r2SCAN run on Y4Cu3Al [Pmm2] finished: electron occupation of the 4d subshell per yttrium atom = 2.1, occupied Y 4d band center relative to the Fermi level = -1.70 eV, electron occupation of the 3d subshell per copper atom = 9.7, occupied Cu 3d band center relative to the Fermi level = -3.30 eV, electron occupation of the 3p subshell per aluminum atom = 2.6, occupied Al 3p band center relative to the Fermi level = -1.81 eV
r2SCAN run on rhombohedral Rb₃CO₃F [R-3c] finished: electron occupation of the 4p subshell per rubidium atom = 6.0, occupied Rb 4p band center relative to the valence band maximum = -9.79 eV, electron occupation of the 2p subshell per carbon atom = 1.4, occupied C 2p band center relative to the valence band maximum = -5.59 eV, electron occupation of the 2p subshell per oxygen atom = 4.9, occupied O 2p band center relative to the valence band maximum = -2.74 eV
r2SCAN run on tetragonal PtHfY [P4/nmm] finished: electron occupation of the 4d subshell per yttrium atom = 2.0, occupied Y 4d band center relative to the Fermi level = -1.54 eV, electron occupation of the 5d subshell per hafnium atom = 3.1, occupied Hf 5d band center relative to the Fermi level = -2.42 eV, electron occupation of the 5d subshell per platinum atom = 8.8, occupied Pt 5d band center relative to the Fermi level = -4.02 eV
r2SCAN run on orthorhombic AlRh₂Si [Cmcm] finished: electron occupation of the 4d subshell per rhodium atom = 8.5, occupied Rh 4d band center relative to the Fermi level = -3.26 eV, electron occupation of the 3p subshell per aluminum atom = 2.1, occupied Al 3p band center relative to the Fermi level = -4.40 eV, electron occupation of the 3p subshell per silicon atom = 2.6, occupied Si 3p band center relative to the Fermi level = -5.01 eV
r2SCAN run on Ba2Mg2SnSi [P4mm] finished: electron occupation of the 3p subshell per silicon atom = 4.4, occupied Si 3p band center relative to the Fermi level = -1.77 eV
r2SCAN run on tetragonal Al₈Au₄BaSi [I4/mmm] finished: electron occupation of the 5p subshell per barium atom = 5.9, occupied Ba 5p band center relative to the Fermi level = -13.32 eV, electron occupation of the 5d subshell per gold atom = 9.5, occupied Au 5d band center relative to the Fermi level = -6.07 eV, electron occupation of the 3p subshell per aluminum atom = 2.2, occupied Al 3p band center relative to the Fermi level = -3.78 eV
r2SCAN+U run on orthorhombic NpLaF₆ [Amm2] finished: electron occupation of the 5f subshell per neptunium atom = 4.2, occupied Np 5f band center relative to the valence band maximum = -0.25 eV, electron occupation of the 2p subshell per fluorine atom = 5.5, occupied F 2p band center relative to the valence band maximum = -5.83 eV
r2SCAN run on AgV4S8 [F-43m] finished: electron occupation of the 4d subshell per silver atom = 9.6, occupied Ag 4d band center relative to the Fermi level = -3.96 eV, electron occupation of the 3d subshell per vanadium atom = 3.7, occupied V 3d band center relative to the Fermi level = -2.35 eV, electron occupation of the 3p subshell per sulfur atom = 4.6, occupied S 3p band center relative to the Fermi level = -3.26 eV
r2SCAN+rVV10 run on C2H8FN4O4P [Cc] finished: electron occupation of the 2p subshell per oxygen atom = 4.9, occupied O 2p band center relative to the valence band maximum = -2.61 eV, electron occupation of the 2p subshell per nitrogen atom = 4.1, occupied N 2p band center relative to the valence band maximum = -4.87 eV, electron occupation of the 2p subshell per fluorine atom = 5.5, occupied F 2p band center relative to the valence band maximum = -5.20 eV
r2SCAN+rVV10 run on tetragonal Bi₄RuCl₂ [I4/m] finished: electron occupation of the 4d subshell per ruthenium atom = 7.5, occupied Ru 4d band center relative to the valence band maximum = -1.95 eV, electron occupation of the 6s subshell per bismuth atom = 1.9, occupied Bi 6s band center relative to the valence band maximum = -10.39 eV, electron occupation of the 6p subshell per bismuth atom = 2.8, occupied Bi 6p band center relative to the valence band maximum = -2.64 eV
r2SCAN run on Hf3Al2 [P42/mnm] finished: electron occupation of the 5d subshell per hafnium atom = 3.1, occupied Hf 5d band center relative to the Fermi level = -1.49 eV, electron occupation of the 3p subshell per aluminum atom = 2.4, occupied Al 3p band center relative to the Fermi level = -2.58 eV
r2SCAN+rVV10 run on orthorhombic TiNiTe₂ [Pmna] finished: electron occupation of the 5p subshell per tellurium atom = 4.4, occupied Te 5p band center relative to the Fermi level = -3.38 eV
r2SCAN run on tetragonal RuVNb₂ [P4/mmm] finished: electron occupation of the 4d subshell per niobium atom = 4.2, occupied Nb 4d band center relative to the Fermi level = -2.47 eV, electron occupation of the 3d subshell per vanadium atom = 3.9, occupied V 3d band center relative to the Fermi level = -1.37 eV, electron occupation of the 4d subshell per ruthenium atom = 7.2, occupied Ru 4d band center relative to the Fermi level = -3.23 eV
r2SCAN+rVV10 run on La2C [Cmce] finished: electron occupation of the 5d subshell per lanthanum atom = 2.1, electron occupation of the 4f subshell per lanthanum atom = 0.2, occupied La 4f band center relative to the Fermi level = -1.71 eV, electron occupation of the 2p subshell per carbon atom = 3.0, occupied C 2p band center relative to the Fermi level = -1.95 eV
r2SCAN+U run on monoclinic Am₃Cr₄LaO₁₂ [Pm] finished: electron occupation of the 6d subshell per americium atom = 1.1, occupied Am 6d band center relative to the valence band maximum = -4.76 eV, electron occupation of the 5f subshell per americium atom = 6.2, occupied Am 5f band center relative to the valence band maximum = -0.85 eV, electron occupation of the 2p subshell per oxygen atom = 4.9, occupied O 2p band center relative to the valence band maximum = -4.27 eV
r2SCAN+U run on monoclinic WZnBaF₇ [P2₁/c] finished: electron occupation of the 2p subshell per fluorine atom = 5.7, occupied F 2p band center relative to the valence band maximum = -4.97 eV
r2SCAN+rVV10 run on monoclinic SnBa₃I₂ [C2/m] finished: electron occupation of the 5p subshell per iodine atom = 5.7, occupied I 5p band center relative to the valence band maximum = -4.73 eV
r2SCAN run on tetragonal GaPtY₂ [P4/mmm] finished: electron occupation of the 4d subshell per yttrium atom = 2.0, occupied Y 4d band center relative to the Fermi level = -2.61 eV, electron occupation of the 5d subshell per platinum atom = 9.0, occupied Pt 5d band center relative to the Fermi level = -3.38 eV, electron occupation of the 4s subshell per gallium atom = 1.2, occupied Ga 4s band center relative to the Fermi level = -6.53 eV
r2SCAN+rVV10 run on monoclinic Au₂Rb₆H₃Br [C2/m] finished: electron occupation of the 4p subshell per bromine atom = 5.8, occupied Br 4p band center relative to the valence band maximum = -3.37 eV
r2SCAN run on tetragonal Ru₂Mg₅La [P4₂/ncm] finished: electron occupation of the 5d subshell per lanthanum atom = 2.7, occupied La 5d band center relative to the Fermi level = -2.35 eV, electron occupation of the 4f subshell per lanthanum atom = 0.4, occupied La 4f band center relative to the Fermi level = -1.34 eV, electron occupation of the 4d subshell per ruthenium atom = 7.9, occupied Ru 4d band center relative to the Fermi level = -1.92 eV
r2SCAN run on cubic InRhCoSc [F-43m] finished: electron occupation of the 3d subshell per scandium atom = 1.8, occupied Sc 3d band center relative to the Fermi level = -2.06 eV, electron occupation of the 3d subshell per cobalt atom = 7.9, occupied Co 3d band center relative to the Fermi level = -1.61 eV, electron occupation of the 4d subshell per rhodium atom = 8.4, occupied Rh 4d band center relative to the Fermi level = -2.32 eV
r2SCAN run on orthorhombic In₃Y₇C₂ [Cmmm] finished: electron occupation of the 4d subshell per yttrium atom = 1.9, occupied Y 4d band center relative to the Fermi level = -2.06 eV, electron occupation of the 5s subshell per indium atom = 1.2, occupied In 5s band center relative to the Fermi level = -5.62 eV, electron occupation of the 5p subshell per indium atom = 2.5, occupied In 5p band center relative to the Fermi level = -1.64 eV
r2SCAN run on tetragonal PdRhSrSi₂ [I-4m2] finished: electron occupation of the 4d subshell per rhodium atom = 8.5, occupied Rh 4d band center relative to the Fermi level = -3.08 eV, electron occupation of the 4d subshell per palladium atom = 9.3, occupied Pd 4d band center relative to the Fermi level = -4.22 eV, electron occupation of the 3p subshell per silicon atom = 3.0, occupied Si 3p band center relative to the Fermi level = -3.46 eV
r2SCAN+rVV10 run on Zr3NbSe8 [R-3m] finished: electron occupation of the 4d subshell per zirconium atom = 2.7, electron occupation of the 4d subshell per niobium atom = 3.9, electron occupation of the 4p subshell per selenium atom = 4.5, occupied Se 4p band center relative to the Fermi level = -3.10 eV